| crystal | space group | method | volume [Å³/atom] |
|---|---|---|---|
| triclinic Au4Se4Br3F | P1 | r2SCAN | 28.4 |